Simulation summary

- KRbAs<sub>2</sub>F<sub>12</sub> [P-1], (001) plane strained biaxially by -0.8%: HSE06@PBE calculated band gap 7.8 eV
- CSi<sub>7</sub> [Pm]: GFN1-xTB (tight binding) density of states within about 0.2 eV of the Fermi level 0.051 states/eV per atom